We ran DD-r2SCAN + one-dimensional multiphonon theory with HSE06 coupling on Mg on In's site next to a vacancy of In in bixbyite In2O3 [Ia-3] (on the In site with 6 O neighbours at a mean 2.18 Å and the In site with 6 O neighbours at a mean 2.19 Å, net spin 4 μB at charge +2 and 3 μB at charge +1) (remark: the same atoms are lower as another defect; from an extrapolated curve; other routes probably dominate; such values missed their lab check badly, and real capture can be far faster) and found that its electron capture cross section by direct multiphonon emission at 300 K for the defect in charge state +2 is 6.1e-19 cm².
When a vacancy on the gallium sublattice neighboring zirconium on the gallium site in beta-Ga₂O₃ [C2/m, no. 12] (occupying the Ga(4 O, mean 1.84 Å) and Ga(6 O, mean 2.00 Å) sites, net magnetization 1 μB in charge state -1 and 0 μB in charge state -2, metastable configuration in charge states -1 and -2) is calculated with HSE06 + one-dimensional multiphonon theory (remark: one charge is never the lowest (negative U); the host also self-traps holes; from an extrapolated curve; other routes probably dominate; such values missed their lab check badly, and real capture can be far faster), the hole capture cross section by direct multiphonon emission at 300 K for the defect in charge state -2 is 1.6e-15 cm², the hole capture cross section by direct multiphonon emission at 150 K for the defect in charge state -2 is 1.4e-15 cm², the hole capture cross section by direct multiphonon emission at 450 K for the defect in charge state -2 is 2.3e-15 cm², the direct multiphonon hole capture coefficient at 300 K for the defect in charge state -2 is 9.5e-09 cm³/s and the activation energy of the hole capture cross section near 300 K for charge state -2 is 0.02 eV.
We ran DD-r2SCAN + one-dimensional multiphonon theory with HSE06 coupling on a hydrogen interstitial defect neighboring tin on the gallium site in alpha-GaN (spin magnetic moments of 1 and 0 μB in charge states +1 and 0, respectively, metastable in charge state 0) (remark: one charge is never the lowest (negative U); near or past the s-wave limit, so it only shows fast capture; such values missed their lab check badly, and real capture can be far faster) and found that its electron capture cross section by direct multiphonon emission at 300 K for the defect in charge state +1 is 1.5e-13 cm².
When germanium on the phosphorus site in cubic InP [F-43m, no. 216] (total spin moment of 1 μB in the 0 charge state and 0 μB in the -1 charge state) is calculated with r2SCAN + one-dimensional multiphonon theory with HSE06 coupling (remark: from an extrapolated curve; near or past the s-wave limit, so it only shows fast capture; such values missed their lab check badly, and real capture can be far faster), the hole capture cross section by direct multiphonon emission at 300 K for the defect in charge state -1 is 3e-13 cm².
When a vacancy on the nitrogen sublattice neighboring oxygen on the nitrogen site in β-Si₃N₄ [P6₃/m, no. 176] (first N site 3-coordinate by Si, mean 1.73 Å, second N site 3-coordinate by Si, mean 1.74 Å, spin-only moments 1 μB (charge +1) and 0 μB (charge 0)) is calculated with HISS + one-dimensional multiphonon theory with HSE06 coupling (remark: one charge is never the lowest (negative U); depends on where the coupling is taken; such values missed their lab check badly, and real capture can be far faster), the hole capture cross section by direct multiphonon emission at 300 K for the defect in charge state 0 is 3.6e-19 cm².
When Pt on Si's site next to S on Si's site in diamond cubic Si [Fd-3m] (net spin 0 μB at charge +2 and 1 μB at charge +1) is calculated with HSE06 + one-dimensional multiphonon theory (remark: such values missed their lab check badly, and real capture can be far faster), the hole capture cross section by direct multiphonon emission at 300 K for the defect in charge state +1 is 6e-17 cm², the hole capture cross section by direct multiphonon emission at 150 K for the defect in charge state +1 is 1e-17 cm², the hole capture cross section by direct multiphonon emission at 450 K for the defect in charge state +1 is 1.3e-16 cm², the direct multiphonon hole capture coefficient at 300 K for the defect in charge state +1 is 9.3e-10 cm³/s and the activation energy of the hole capture cross section near 300 K for charge state +1 is 0.06 eV.
We ran r2SCAN + one-dimensional multiphonon theory with HSE06 coupling on Ga on As's site next to a vacancy of As in zinc-blende GaAs [F-43m] (net spin 0 μB at charge +1 and 1 μB at charge 0, in a metastable form at charge 0) (remark: near or past the s-wave limit, so it only shows fast capture; depends on where the coupling is taken; such values missed their lab check badly, and real capture can be far faster) and found that its hole capture cross section by direct multiphonon emission at 300 K for the defect in charge state 0 is 1.4e-13 cm².
When Rh on Hf's site in HfZrO4 [Pc] (net spin 1 μB at charge -2 and 0 μB at charge -3, in a metastable form at charge -3) is calculated with DD-r2SCAN + one-dimensional multiphonon theory with HSE06 coupling (remark: a lower electronic state was found; one vibration describes it poorly; such values missed their lab check badly, and real capture can be far faster), the electron capture cross section by direct multiphonon emission at 300 K for the defect in charge state -2 is 9e-18 cm².
When yttrium on the tin site in cassiterite (SnO₂) (total spin moment of 2 μB in the +1 charge state and 1 μB in the 0 charge state) is calculated with HSE06 + one-dimensional multiphonon theory (remark: the carrier changes its orbital on the way; from an extrapolated curve; such values missed their lab check badly, and real capture can be far faster), the hole capture cross section by direct multiphonon emission at 300 K for the defect in charge state 0 is 4.6e-17 cm², the hole capture cross section by direct multiphonon emission at 150 K for the defect in charge state 0 is 2.5e-18 cm², the hole capture cross section by direct multiphonon emission at 450 K for the defect in charge state 0 is 1.7e-16 cm², the direct multiphonon hole capture coefficient at 300 K for the defect in charge state 0 is 4.6e-10 cm³/s and the activation energy of the hole capture cross section near 300 K for charge state 0 is 0.09 eV.
We ran HSE06 + one-dimensional multiphonon theory on P on C's site next to interstitial C in 4H-SiC [P63mc] (on the hexagonal site of C, net spin 1 μB at charge 0 and 0 μB at charge -1) (remark: such values missed their lab check badly, and real capture can be far faster) and found that its electron capture cross section by direct multiphonon emission at 300 K for the defect in charge state 0 is 4.8e-16 cm², its electron capture cross section by direct multiphonon emission at 150 K for the defect in charge state 0 is 5.3e-16 cm², its electron capture cross section by direct multiphonon emission at 450 K for the defect in charge state 0 is 5.5e-16 cm², its direct multiphonon rate coefficient for electron capture at T = 300 K into the defect with initial charge q = 0 is 9.5e-09 cm³/s and its Eσ for electron capture near 300 K, initial charge state q = 0 is 0.00 eV.
When lanthanum on the zirconium site in m-ZrO₂ (total spin moment of 2 μB in the +1 charge state and 1 μB in the 0 charge state) is calculated with HSE06 + one-dimensional multiphonon theory (remark: the same atoms are lower as another defect; the host also self-traps holes; from an extrapolated curve; such values missed their lab check badly, and real capture can be far faster), the hole capture cross section by direct multiphonon emission at 300 K for the defect in charge state 0 is 1e-15 cm², the hole capture cross section by direct multiphonon emission at 150 K for the defect in charge state 0 is 2.4e-16 cm², the hole capture cross section by direct multiphonon emission at 450 K for the defect in charge state 0 is 2.3e-15 cm², the direct multiphonon hole capture coefficient at 300 K for the defect in charge state 0 is 6.5e-09 cm³/s and the activation energy of the hole capture cross section near 300 K for charge state 0 is 0.06 eV.
When a vacancy on the indium sublattice neighboring aluminum on the zinc site in InGaZnO₄ [P2/m, no. 10] (cations ordered, In site, first shell of 6 O with mean distance 2.19 Å, m_tot = 1 μB at q = -1 and 0 μB at q = -2) is calculated with r2SCAN + one-dimensional multiphonon theory with HSE06 coupling (remark: such values missed their lab check badly, and real capture can be far faster), the electron capture cross section by direct multiphonon emission at 300 K for the defect in charge state -1 is 4.7e-19 cm².
We ran HSE06 + one-dimensional multiphonon theory on zinc on the titanium site in anatase TiO₂ (total spin moment of 1 μB in the +1 charge state and 0 μB in the 0 charge state) (remark: the same atoms are lower as another defect; other routes probably dominate; such values missed their lab check badly, and real capture can be far faster) and found that its electron capture cross section by direct multiphonon emission at 300 K for the defect in charge state +1 is 1.4e-22 cm², its electron capture cross section by direct multiphonon emission at 150 K for the defect in charge state +1 is 5.7e-23 cm², its electron capture cross section by direct multiphonon emission at 450 K for the defect in charge state +1 is 3.8e-22 cm², its direct multiphonon rate coefficient for electron capture at T = 300 K into the defect with initial charge q = +1 is 1.7e-15 cm³/s and its Eσ for electron capture near 300 K, initial charge state q = +1 is 0.06 eV.
We ran HSE06 + one-dimensional multiphonon theory on a boron interstitial defect in cubic diamond (C) (spin magnetic moments of 0 and 1 μB in charge states -1 and -2, respectively, metastable in charge state -1) (remark: the same atoms are lower as another defect; such values missed their lab check badly, and real capture can be far faster) and found that its electron capture cross section by direct multiphonon emission at 300 K for the defect in charge state -1 is 1.9e-18 cm², its electron capture cross section by direct multiphonon emission at 150 K for the defect in charge state -1 is 2.3e-19 cm², its electron capture cross section by direct multiphonon emission at 450 K for the defect in charge state -1 is 4.8e-18 cm², its direct multiphonon rate coefficient for electron capture at T = 300 K into the defect with initial charge q = -1 is 3.2e-11 cm³/s and its Eσ for electron capture near 300 K, initial charge state q = -1 is 0.07 eV.
We ran HSE06 + one-dimensional multiphonon theory on carbon at a substitutional site neighboring arsenic at a substitutional site in alpha-Ge (total spin moment of 0 μB in the +1 charge state and 1 μB in the 0 charge state) (remark: a lower electronic state was found; the pair isn't bound at some charges; other routes probably dominate; such values missed their lab check badly, and real capture can be far faster) and found that its hole capture cross section by direct multiphonon emission at 300 K for the defect in charge state 0 is 6.9e-20 cm², its hole capture cross section by direct multiphonon emission at 150 K for the defect in charge state 0 is 2.1e-20 cm², its hole capture cross section by direct multiphonon emission at 450 K for the defect in charge state 0 is 8.8e-20 cm², its direct multiphonon hole capture coefficient at 300 K for the defect in charge state 0 is 1.3e-12 cm³/s and its activation energy of the hole capture cross section near 300 K for charge state 0 is 0.02 eV.
We ran DD-r2SCAN + one-dimensional multiphonon theory with HSE06 coupling on lutetium on the hafnium site neighboring indium on the hafnium site in monoclinic HfO₂ [P2₁/c, no. 14] (spin magnetic moments of 1 and 0 μB in charge states -1 and -2, respectively, metastable in charge state -2) (remark: one charge is never the lowest (negative U); the pair isn't bound at some charges; the host also self-traps holes; from an extrapolated curve; near or past the s-wave limit, so it only shows fast capture; such values missed their lab check badly, and real capture can be far faster) and found that its hole capture cross section by direct multiphonon emission at 300 K for the defect in charge state -2 is 2.1e-12 cm².